Calculated properties

Fe2Mo3O12 [Pbcn] / r2SCAN+U, with HSE06's ε∞ / highest zone-centre phonon wavenumber with the longitudinal-optical (LO) correction 1004 cm-1 / Δn(0) 0.142
InAsO4 [P21/c] / Boltzmann equation in r2SCAN / ratio of coherence conductivity κ_c to total lattice thermal conductivity κ_L at 300 K (BTE with the r2SCAN functional) 4.08 % / lattice thermal conductivity anisotropy ratio κ_max/κ_min at 300 K (BTE, r2SCAN) 1.44 / minimum over directions of the r2SCAN lattice thermal conductivity (LTC) at 300 K 8.10 W/(m·K) / ⟨Γ/ω⟩ (phonon BTE, r2SCAN, 300 K) 1.83 % / orientation-averaged phonon thermal conductivity at 300 K from r²SCAN Boltzmann transport calculations 9.51 W/(m·K)
triclinic SnTi3Ca4Si4O20 [P-1, #2] / r²SCAN / atomic volume 12 Å³ per atom
Hf4BN3 [Pm-3m] / r²SCAN / r2SCAN resistivity of a square wire of width 8 nm at 300 K 32.2 μΩ-cm
orthorhombic SiSe (silicon monoselenide) [Cmc21, #36] / vdW-DF-cx / heat of formation -0.3 eV atom⁻¹
monoclinic Ga2Bi5O12 [C2/m, #12] / r²SCAN / G-modulus 39 GPa / E 105 GPa
orthorhombic CoMn5 (131) surface [Cmmm, #65] / r²SCAN / E_vac − E_F 4.4 eV
orthorhombic TaZr2C3 [Immm, #71] / r²SCAN / width of the spectral range with hyperbolic behavior 0.00 eV / metric chroma (C*) 8 / L* 65 / a* -5 / CIELAB yellow-blue coordinate b* -6 / smallest eigenvalue of the plasma frequency tensor 5.36 eV